Calculated properties

At the r²SCAN with spin–orbit coupling level, hole carriers in KCaP3O9 (P-6c2, No. 188) shows a highest power factor over relaxation time (300 K) of 11 ×10¹⁰ W/(m K² s), a highest power factor over relaxation time (600 K) of 14 ×10¹⁰ W/(m K² s) and a highest power factor over relaxation time (900 K) of 14 ×10¹⁰ W/(m K² s).
According to r²SCAN+rVV10, Be2(BO3)(OH)·H2O (P1, No. 1) has a mean phonon frequency (Be) of 703 cm-1, a mean phonon frequency (H) of 1659 cm-1, a mean phonon frequency (B) of 942 cm-1 and a mean phonon frequency (O) of 527 cm-1.
At the HSE06 with spin–orbit coupling level, electrons as charge carriers in Ba2Bi2O2S3 (C2/m, No. 12) shows a Seebeck coefficient at 300 K (doping 1e+18 per cm³) of -587 μV/K, a Seebeck coefficient at 300 K (doping 1e+19 per cm³) of -390 μV/K, a Seebeck coefficient at 300 K (doping 1e+20 per cm³) of -200 μV/K and a Seebeck coefficient at 300 K (doping 1e+21 per cm³) of -30 μV/K.
According to r²SCAN+rVV10 and r²SCAN, MgSb (Pbca, No. 61) has a strongest infrared line of 212 cm-1, a strongest infrared line's intensity of 187 km/mol, a total infrared intensity of 666 km/mol and a highest polar longitudinal frequency of 286 cm-1.
At the r²SCAN+U level, Cr(SO4)F (C2/c, No. 15) shows an energy above hull of 0.0 meV/atom and a density of 3.46 g/cm³.
At the DFT (r2SCAN) level, BaPdO2 (Cmcm, No. 63) shows a strongest infrared line of 513 cm-1, a strongest infrared line's intensity of 1101 km/mol, a total infrared intensity of 2088 km/mol and a highest polar longitudinal frequency of 638 cm-1.
At the DFT (r2SCAN) level, ordered Hf0.875Zr0.125O2 (P1, No. 1) shows a vibrational free energy (50 K) of 68 meV/atom, a vibrational free energy (100 K) of 67 meV/atom, a vibrational free energy (200 K) of 59 meV/atom, a vibrational free energy (298 K) of 43 meV/atom, a vibrational free energy (600 K) of -40 meV/atom and a vibrational free energy (1000 K) of -206 meV/atom.
At the r²SCAN+U level, CrNbO4 (I41md, No. 109) (at a temperature of 300 K) shows a lattice thermal conductivity of 9.6 W/(m K), an isotopically pure lattice thermal conductivity of 9.6 W/(m K), a lattice thermal conductivity in 100 nm grains of 6.4 W/(m K), a lattice thermal diffusivity of 3.4 mm²/s, an isochoric heat capacity of 2.80 MJ/(m³ K) and a heat capacity weighted anharmonic linewidth percent of frequency of 2.1.
At the DFT (r2SCAN) level, SrLaTa2O3N3 (P1, No. 1) shows a largest shear thickness coupling k2 of 14.7 %, a largest clamped film e31f of 4.17 C/m² and a largest harvesting figure of 12.3 GPa.
According to DFT (r2SCAN), ZnInON (Pmc21, No. 26) (at a temperature of 300 K) has a lattice thermal conductivity of 28 W/(m K), an isotopically pure lattice thermal conductivity of 28 W/(m K), a lattice thermal conductivity in 100 nm grains of 13 W/(m K), a lattice thermal diffusivity of 11 mm²/s, an isochoric heat capacity of 2.42 MJ/(m³ K) and a heat capacity weighted anharmonic linewidth percent of frequency of 0.98.
According to DFT (r2SCAN), double perovskite Ba2YSbO6 (Fm-3m) has a band gap's slope at 300 K of -1.47 meV/K, a band gap's zero point shift of -596 meV, a band gap's shift at 300 K of -876 meV, a band gap's change from 0 to 300 K of -280 meV and a mean electronic permittivity of 4.00.
According to DFT (r2SCAN), Ba3HfF10 (Cmcm, No. 63) has a rms displacement along one axis at 0 K (Ba) of 0.038 Å, a rms displacement along one axis at 0 K (Hf) of 0.030 Å and a rms displacement along one axis at 0 K (F) of 0.066 Å.